DFT results

We ran DFT (r2SCAN) on polar orthorhombic (Pca21) HfO$_2$ with Nd on 6.25% of the cation sites and compensating vacancies on 1.56% of the O sites ((001) film at 0% biaxial strain, one quasi-random Hf30Nd2O63 cell) (remark: not checked against measurements; 4f levels left out) and found that its calculated bandgap energy (counting any defect levels) is 3.9 eV.
We ran HSE06 on r2SCAN+rVV10 geometries on wurtzite Al0.67Sc0.33N with Si on 4.17% of the cation sites and C on 4.17% of the anion sites (stress-free, one quasi-random Al30Sc16Si2C2N46 cell, uniform polarization reversal through the layered hexagonal structure) and found that its calculated bandgap energy (at the transition state) is 2.2 eV.
We ran HSE06 on r2SCAN+rVV10 geometries on wurtzite ZnO with Be on 25% of the cation sites ((0001) film at +1% biaxial strain, one quasi-random Zn36Be12O48 cell, lowest unconstrained path found for polarization reversal in 48 formula units) and found that its calculated bandgap energy (at the transition state) is 3.4 eV.
When polar orthorhombic (Pca21) Hf0.75Zr0.25O2 with Si on 3.12% of the cation sites (stress-free, one quasi-random Hf23Zr8SiO64 cell, uniform polarization reversal through the tetragonal structure) is calculated with HSE06 on r2SCAN+rVV10 geometries (remark: the tetragonal structure is distorted), the calculated bandgap energy (at the transition state) is 5.8 eV.
When a CaTiO$_3$/CaHfO$_3$ superlattice (perovskite structure, (111) orientation) (2 and 2 cation planes in turn, stress-free, space group Pc) is calculated with DD-PBE0 on r2SCAN+rVV10 geometries (remark: not checked against measurements), the calculated bandgap energy is 4.7 eV.
When lithium and silicon co-doped zinc blende GaN, 2.08 at.% Li and 4.17 at.% Si on the cation sublattice (stress-free, one quasi-random Ga45Si2LiN48 cell) is calculated with HSE06 on r2SCAN+rVV10 geometries (remark: this method missed its lab check), the calculated bandgap energy (counting any defect levels) is 2.7 eV.
We ran DFT (LDA) on polar orthorhombic (Pca21) Hf0.5Zr0.5O2 with Zn on 3.12% of the cation sites and compensating vacancies on 1.56% of the O sites (clamped to the polar phase's (111) plane at -2% biaxial strain, in its own lowest orientation, one quasi-random Zr16Hf15ZnO63 cell) (remark: not checked against measurements) and found that its calculated bandgap energy (counting any defect levels) is 3.5 eV.
We ran DFT-PBEsol on monoclinic (P21/c) Hf$_{0.5}$Zr$_{0.5}$O$_2$ where Sc occupies 3.12% of the cation sites and H occupies 1.56% of the anion sites (stress-free, one quasi-random Zr16Hf15ScO63H cell) (remark: not checked against measurements) and found that its calculated bandgap energy (counting any defect levels) is 3.8 eV.
We ran HSE06 on r2SCAN+rVV10 geometries on polar orthorhombic (Pca21) ZrO$_2$ with Ga on 6.25% of the cation sites and compensating vacancies on 1.56% of the O sites ((111) film at -1% biaxial strain, one quasi-random Zr30Ga2O63 cell, lowest unconstrained path found for polarization reversal in 32 formula units) (remark: the polar phase is strongly distorted) and found that its calculated bandgap energy (at the transition state) is 5.1 eV.
We ran HSE06 on r2SCAN+rVV10 geometries on polar orthorhombic Hf$_{0.5}$Zr$_{0.5}$O$_2$ (space group Pca2₁) (clamped to the polar phase's (101) plane at +1% biaxial strain, in its own lowest orientation, one quasi-random Hf16Zr16O64 cell) (remark: not checked against measurements) and found that its calculated bandgap energy is 5.7 eV.
When rock-salt ZnO co-doped with 8.33 at.% Li and 8.33 at.% Sc (cation basis) (stress-free, one quasi-random Zn40Li4Sc4O48 cell) is calculated with HSE06 on r2SCAN+rVV10 geometries (remark: this method missed its lab check), the calculated bandgap energy (counting any defect levels) is 3.3 eV.
We ran HSE06 on r2SCAN+rVV10 geometries on oxygen-deficient antipolar Pbca ZrO$_2$ with cation fractions of 6.25% Al and 3.12% Si compensated by vacancies at 1.56% of the oxygen positions (stress-free, one quasi-random Zr29Al2SiO63 cell) (remark: not checked against measurements) and found that its calculated bandgap energy (counting any defect levels) is 5.1 eV.
We ran DFT (LDA) on Ca,Ta co-doped antipolar orthorhombic Pbca HfO$_2$ with 6.25% Ca and 12.5% Ta on the cation sites (stress-free, one quasi-random Hf26Ta4Ca2O64 cell) (remark: not checked against measurements) and found that its calculated bandgap energy (counting any defect levels) is 3.2 eV.
We ran HSE06 on r2SCAN+rVV10 geometries on an α-In2Se3-type monolayer of In2O3 (relaxed from a polar start, fourfold metal below and sixfold above) (remark: not checked against measurements; the polar form has no barrier to reversal; another form is lower than the polar one) and found that its calculated bandgap energy is 1.4 eV.
When polar orthorhombic (Pca21) HfO2 with La on 12.5% of the cation sites and compensating vacancies on 3.12% of the O sites ((111) film at 0% biaxial strain, one quasi-random Hf28La4O62 cell, uniform polarization reversal with oxygen crossing the cation planes, through Pbcm) is calculated with HSE06 on r2SCAN+rVV10 geometries (remark: includes an atom's hop to another site), the calculated bandgap energy (at the transition state) is 4.6 eV.
When polar orthorhombic (Pca2_1) ZrO$_2$, Sr on 3.12% of cation sites, compensating O vacancies on 1.56% of O sites, uncompensated O vacancies on 3.12% of O sites (stress-free, one quasi-random Zr31SrO61 cell, uniform polarization reversal through the tetragonal structure) is calculated with HSE06 on r2SCAN+rVV10 geometries, the calculated bandgap energy (at the transition state) is 2.1 eV.
We ran HSE06 on r2SCAN+rVV10 geometries on Pca2₁ HfO$_2$ with 12.5% Ti on the cation sites (clamped to the polar phase's (111) plane at -2% biaxial strain, in its own lowest orientation, one quasi-random Hf28Ti4O64 cell) (remark: not checked against measurements) and found that its calculated bandgap energy (counting any defect levels) is 4.7 eV.
We ran HSE06 on r2SCAN+rVV10 geometries on polar orthorhombic (Pca21) Hf$_{0.5}$Zr$_{0.5}$O$_2$ with Mg on 3.12% of the cation sites and compensating vacancies on 1.56% of the O sites ((001) film at +1% biaxial strain, one quasi-random Zr16Hf15MgO63 cell, uniform polarization reversal with the polar and spacer layers swapping roles) and found that its calculated bandgap energy (at the transition state) is 5.2 eV.
We ran HSE06 on r2SCAN+rVV10 geometries on polar orthorhombic (Pca21) HfO2 with Sc on 6.25% of the cation sites and compensating vacancies on 1.56% of the O sites ((001) film at +2% biaxial strain, one quasi-random Hf30Sc2O63 cell, lowest unconstrained path found for polarization reversal in 32 formula units) and found that its calculated bandgap energy (at the transition state) is 5.3 eV.
When Ruddlesden-Popper-type Sr$_5$Ti$_4$O$_{13}$ with calcium substituting for 1 of the strontium atoms in 2 formula units (stress-free, space group P1) is calculated with HSE06 on r2SCAN+rVV10 geometries (remark: not checked against measurements), the calculated bandgap energy is 3.4 eV.
We ran HSE06 on r2SCAN+rVV10 geometries on polar orthorhombic (Pca21) HfO2 with Y on 6.25% of the cation sites and compensating vacancies on 1.56% of the O sites (clamped to the polar phase's (111) plane at -3% biaxial strain, in its own lowest orientation, one quasi-random Hf30Y2O63 cell) (remark: not checked against measurements) and found that its calculated bandgap energy (counting any defect levels) is 5.7 eV.
We ran HSE06 on r2SCAN+rVV10 geometries on a 6-layer WSe$_2$ film with AbA CaC AbA CaC AbA BcB layer stacking (sites lettered from the bottom, anions in capitals) (remark: not checked against measurements) and found that its calculated bandgap energy is 1.6 eV.
We ran HSE06 on r2SCAN+rVV10 geometries on wz-ZnO with Ce and compensating vacancies on 4.17% and 4.17% of the cation lattice sites, respectively (stress-free, one quasi-random Zn44Ce2O48 cell, uniform polarization reversal through the layered hexagonal structure) (remark: includes an atom's hop to another site) and found that its calculated bandgap energy (at the transition state) is 2.8 eV.
When monoclinic (P21/c) ZrO2 with Mg on 6.25% of the cation sites and Mo on 6.25% of the cation sites (stress-free, one quasi-random Zr28Mg2Mo2O64 cell) is calculated with HSE06 on r2SCAN+rVV10 geometries (remark: not checked against measurements), the calculated bandgap energy (counting any defect levels) is 3.1 eV.
When (Mg, Si)-codoped w-AlN with Mg on 8.33% and Si on 8.33% of cation sites ((0001) film at -2% biaxial strain, one quasi-random Al40Mg4Si4N48 cell, lowest unconstrained path found for polarization reversal in 48 formula units) is calculated with HSE06 on r2SCAN+rVV10 geometries, the calculated bandgap energy (at the transition state) is 4.7 eV.
When Al,P co-doped antipolar orthorhombic Pbca Hf$_{0.5}$Zr$_{0.5}$O$_2$ with 6.25% Al and 6.25% P on the cation sites (stress-free, one quasi-random Hf14Zr14Al2P2O64 cell) is calculated with HSE06 on r2SCAN+rVV10 geometries (remark: not checked against measurements), the calculated bandgap energy (counting any defect levels) is 5.0 eV.
We ran HSE06 on r2SCAN+rVV10 geometries on the 8-formula-unit BaZrO$_3$ perovskite supercell with 1 Sc substituted for Zr and 1 F for O (lowest arrangement found, stress-free, space group Pm) (remark: not checked against measurements; its symmetry isn't settled) and found that its calculated bandgap energy is 4.7 eV.
When orthorhombic antipolar HfO$_2$ (space group No. 61, Pbca) containing lithium on 6.25% of its cation sites and charge-balancing oxygen vacancies on 4.69% of its O sites (stress-free, one quasi-random Hf30Li2O61 cell) is calculated with r2SCAN+rVV10 (remark: not checked against measurements), the calculated bandgap energy (counting any defect levels) is 4.4 eV.
We ran DFT-PBEsol on rutile-type TiO$_2$ with 4 substitutional P and 1 vacancy, both on the Ti sublattice, per 16 formula units (lowest arrangement found, stress-free, space group P1) (remark: not checked against measurements; the rutile cell can't hold a distortion that may lower it) and found that its calculated bandgap energy is 2.4 eV.
When rock salt GaN with Be on 8.33% of the cation sites and Sn on 8.33% of the cation sites (stress-free, one quasi-random Ga40Be4Sn4N48 cell) is calculated with DFT-PBEsol (remark: the same calculation in HSE06 missed its lab check), the calculated bandgap energy (counting any defect levels) is 1.0 eV.
When the ML PtSe$_2$/ML Al$_2$Se$_3$ vdW heterostructure (Al$_2$Se$_3$ in the polar α-In$_2$Se$_3$ phase) (1×1 on 1×1 cells, the polar layer strained to fit, the polar layer's dipole towards PtSe2, which lies on its fourfold side) is calculated with HSE06 on r2SCAN+rVV10 geometries (remark: not checked against measurements), the calculated bandgap energy is 0.9 eV.
We ran HSE06 on r2SCAN+rVV10 geometries on the tetragonal polymorph of Hf$_{0.5}$Zr$_{0.5}$O$_2$ (P42/nmc) with 6.25% of its cation sites taken by Sr and 12.5% by Ta (stress-free, one quasi-random Hf13Zr13Ta4Sr2O64 cell) (remark: not checked against measurements; the tetragonal cell is distorted, and is tetragonal only on average) and found that its calculated bandgap energy (counting any defect levels) is 5.1 eV.